{"formula": "triclinic C4H10Te", "sg": "#1", "xc": "rVV10", "remark": "doubtful", "hole conductivity effective mass (directional harmonic mean) [m0]": 3.647}
{"formula": "MnIrCoPb", "sg": "F-43m", "xc": "HSE06 hybrid DFT", "remark": "without LO-TO splitting", "highest optical phonon frequency at Γ [cm-1]": 197}
{"formula": "orthorhombic Cu3Pd3Sn2", "sg": "#47", "xc": "DFT (PBEsol)", "mean atomic volume [Å^3/atom]": 14.8}
{"formula": "rhombohedral BiCuSeTe", "sg": "#166", "xc": "PET-OMat-S+D3(BJ) (machine-learned potential)", "remark": "without LO-TO splitting", "highest optical phonon frequency at Γ [cm-1]": 171}
{"formula": "rhombohedral As4B5P", "sg": "#160", "xc": "GW (G₀W₀@r2SCAN)", "calculated energy band gap [eV]": 1.81}
{"formula": "trigonal Ca2NiO6Pt", "sg": "#164", "xc": "CHGNet 0.3.0+D3(BJ) (machine-learned potential)", "mean atomic volume [Å^3/atom]": 11.9}
{"formula": "monoclinic BaSe6", "sg": "#15", "xc": "HSE06 hybrid DFT", "calculated energy band gap [eV]": 0.45}
{"formula": "monoclinic BiCsKLaSe4", "sg": "#10", "xc": "r2SCAN meta-GGA", "calculated Eg^dir [eV]": 2.205}
{"formula": "Bi3SbO2S4", "sg": "Cm", "case": "at 6 GPa", "xc": "DFT-LDA", "calculated Eg^dir [eV]": 0.902}
{"formula": "rhombohedral MgPb3Se4", "sg": "#166", "case": "-0.75% uniaxial strain along [1-100]", "xc": "GFN1-xTB (tight binding)", "mean atomic volume [Å^3/atom]": 24.4}
{"formula": "SrY2F8", "sg": "P4/mmm", "xc": "HSE06 hybrid DFT", "mean atomic volume [Å^3/atom]": 15.5}
{"formula": "tetragonal Ga2S2Te", "sg": "#109", "case": "+1% uniaxial strain along [100]", "xc": "HSE06 hybrid DFT", "remark": "doubtful: the cell may not be fully relaxed", "strain energy [meV/atom]": 0.233, "uniaxial stress (+ tensile, − compressive) [GPa]": 0.411}
{"formula": "B1 GaN", "case": "+1.5% biaxial strain in the (110) plane", "xc": "DD-RSH-CAM", "calculated energy band gap [eV]": 2.11, "observed": "unstrained GaN (P63mc): band gap = 3.39 eV (300 K)"}
{"formula": "hexagonal Co3Si", "sg": "#194", "case": "+1% uniaxial strain along [0001]", "xc": "PET-OMAD-S (machine-learned potential)", "strain energy [meV/atom]": 1.269, "uniaxial stress (+ tensile, − compressive) [GPa]": 3.991}
{"formula": "monoclinic ordered Ga0.8Al0.2Sb", "sg": "#8", "xc": "DFT (PBEsol)", "remark": "doubtful: it relaxed to a cell whose proportions differ from the given one's by over 8%", "θD from elastic constants [K]": 259.5}
{"formula": "trigonal BeCd7S6Se2", "sg": "#156", "xc": "HSE06 hybrid DFT", "mean atomic volume [Å^3/atom]": 24.9}